LAK on r²SCAN geometries run on amorphous In-Ga-Zn oxide (In:Ga:Zn = 2:1:1), In atom (bonded to 5 O at 2.11 to 2.27 Å), defect-free, quenched sample 5 (remark: such values missed their lab check, which had only other elements; a learned potential made the glass) finished: QCC C_Q for In-115 = 234 MHz
LAK on r²SCAN geometries run on a-InGaZnO4 obtained at a quenching rate of 270 K ps⁻¹, In atom (bonded to 5 O; 3.90 Å from the defect) at an O vacancy holding one H (charge +1; as H on metal; the missing O was bonded to 1 In and 2 Ga; nearest metals Ga at 1.8 Å, Ga at 2.0 Å, In at 2.5 Å, In at 3.2 Å and Zn at 3.2 Å) (remark: such values missed their lab check, which had only other elements; a learned potential made the glass; includes a lasting rearrangement of the glass) finished: QCC C_Q for In-115 = -254 MHz
LAK on r²SCAN geometries run on amorphous In-Zn oxide (In:Zn = 1:5), In atom (bonded to 5 O; 2.62 Å from the defect) at an O vacancy holding two H (charge +2; as one H on metal and a hydroxyl; the missing O was bonded to 1 In and 3 Zn; nearest metals Zn at 1.9 Å, Zn at 2.2 Å, In at 2.3 Å, Zn at 2.8 Å and Zn at 3.1 Å) (remark: such values missed their lab check, which had only other elements; a learned potential made the glass) finished: QCC C_Q for In-115 = 196 MHz
r2SCAN meta-GGA run on amorphous indium gallium zinc oxide with an atomic ratio of In:Ga:Zn = 10:1:1, In atom (neighbours O at 2.12, 2.15, 2.16, 2.22, 2.38 and 2.63 Å; nearest metal Ga at 3.00 Å; 2.86 Å from the defect) at an O vacancy (charge +2; the missing O was bonded to 3 In; nearest metals In at 2.4 Å, In at 2.6 Å, In at 2.9 Å, In at 2.9 Å and Zn at 3.2 Å) (remark: such values missed their lab check, which had only other elements; a learned potential made the glass; the sign means little, as η is near 1) finished: QCC C_Q for In-115 = -195 MHz, asymmetry ηQ of the quadrupole coupling tensor = 0.92
r2SCAN meta-GGA run on amorphous In-Ga-Zn oxide (In:Ga:Zn = 2:2:1), In atom (bonded to 6 O; to 5 O without the defect; 3.18 Å from the defect) at interstitial H (charge -1; as a hydroxyl; nearest metals Ga at 2.5 Å, In at 2.7 Å, Ga at 3.2 Å, In at 3.2 Å and Ga at 3.5 Å) (remark: such values missed their lab check, which had only other elements; a learned potential made the glass; it may ionize in a larger cell; metals trap two of the electrons, and in HSE06 such forms are almost never as stable as charge +1; includes a lasting rearrangement of the glass) finished: QCC C_Q for In-115 = 186 MHz, asymmetry ηQ of the quadrupole coupling tensor = 0.66
r2SCAN meta-GGA run on a-InGaO (In:Ga = 3:1), In atom (bonded to 5 O; 3.52 Å from the defect) at an O vacancy (charge 0; the missing O was bonded to 2 In and 1 Ga; nearest metals Ga at 1.6 Å, In at 2.0 Å, In at 2.2 Å, Ga at 3.0 Å and In at 3.5 Å) (remark: such values missed their lab check, which had only other elements; a learned potential made the glass; the sign means little, as η is near 1) finished: QCC C_Q for In-115 = -126 MHz, asymmetry ηQ of the quadrupole coupling tensor = 0.98
r2SCAN meta-GGA run on amorphous In2O3, In atom (bonded to 5 O; 2.59 Å from the defect) at interstitial H (charge +1; as a hydroxyl; nearest metals In at 2.6 Å, In at 2.6 Å, In at 2.6 Å, In at 3.1 Å and In at 3.5 Å) (remark: such values missed their lab check, which had only other elements; a learned potential made the glass) finished: QCC C_Q for In-115 = 176 MHz, asymmetry ηQ of the quadrupole coupling tensor = 0.37
HSE06 on r²SCAN geometries run on amorphous indium gallium zinc oxide with an atomic ratio of In:Ga:Zn = 4:2:3, In atom (bonded to 6 O at 2.11 to 2.26 Å), defect-free, melt-quenched sample 2 (remark: such values missed their lab check, which had only other elements; a learned potential made the glass) finished: QCC C_Q for In-115 = -167 MHz
r2SCAN meta-GGA run on amorphous In-Zn oxide (In:Zn = 5:1), In atom (bonded to 6 O; 3.93 Å from the defect) at interstitial H (charge -1; as H on metal; nearest metals In at 1.9 Å, In at 1.9 Å, In at 2.1 Å, In at 3.0 Å and In at 3.2 Å) (remark: such values missed their lab check, which had only other elements; a learned potential made the glass; usually not the lowest form at this charge) finished: QCC C_Q for In-115 = 202 MHz, asymmetry ηQ of the quadrupole coupling tensor = 0.89
HSE06 on r²SCAN geometries run on a-InZnO (In:Zn = 2:1), In atom (bonded to 5 O at 2.07 to 2.24 Å), defect-free, melt-quenched sample 1 (remark: such values missed their lab check, which had only other elements; a learned potential made the glass) finished: QCC C_Q for In-115 = -315 MHz
LAK on r²SCAN geometries run on amorphous In-Ga-Zn oxide (In:Ga:Zn = 3:2:1), In atom (bonded to 6 O at 2.06 to 2.41 Å) (the higher in coupling of 2 such), defect-free, quenched sample 2 (remark: such values missed their lab check, which had only other elements; a learned potential made the glass) finished: QCC C_Q for In-115 = 268 MHz
HSE06 on r²SCAN geometries run on amorphous indium gallium zinc oxide with an atomic ratio of In:Ga:Zn = 3:1:1, In atom (bonded to 6 O; 2.90 Å from the defect) at interstitial H (charge +1; as a hydroxyl; nearest metals Ga at 2.5 Å, Zn at 2.6 Å, In at 2.7 Å, In at 2.9 Å and In at 3.1 Å) (remark: such values missed their lab check, which had only other elements; a learned potential made the glass) finished: QCC C_Q for In-115 = -241 MHz
r2SCAN meta-GGA run on a-InGaO (In:Ga = 2:1), In atom (neighbours O at 2.05, 2.17, 2.19, 2.21 and 2.37 Å; H at 1.89 Å; nearest metal Ga at 3.11 Å; 1.89 Å from the defect) at an O vacancy holding two H (charge +2; as one H on metal and a hydroxyl; the missing O was bonded to 3 In and 1 Ga; nearest metals In at 2.1 Å, Ga at 2.1 Å, In at 2.4 Å, In at 2.6 Å and In at 3.3 Å) (remark: such values missed their lab check, which had only other elements; a learned potential made the glass) finished: QCC C_Q for In-115 = -243 MHz, asymmetry ηQ of the quadrupole coupling tensor = 0.60
r2SCAN meta-GGA run on amorphous indium gallium zinc oxide with an atomic ratio of In:Ga:Zn = 3:1:2, In atom (bonded to 5 O at 2.04 to 2.27 Å), defect-free, melt-quenched sample 2 (remark: such values missed their lab check, which had only other elements; a learned potential made the glass; the sign means little, as η is near 1) finished: QCC C_Q for In-115 = 168 MHz, asymmetry ηQ of the quadrupole coupling tensor = 0.90
r2SCAN meta-GGA run on amorphous In-Ga-Zn oxide (In:Ga:Zn = 2:1:2), In atom (bonded to 5 O; 3.78 Å from the defect) at interstitial H (charge +1; as a hydroxyl; nearest metals In at 2.5 Å, In at 2.7 Å, In at 2.8 Å, Zn at 2.8 Å and In at 2.9 Å) (remark: such values missed their lab check, which had only other elements; a learned potential made the glass; includes a lasting rearrangement of the glass; the sign means little, as η is near 1) finished: QCC C_Q for In-115 = 226 MHz, asymmetry ηQ of the quadrupole coupling tensor = 0.95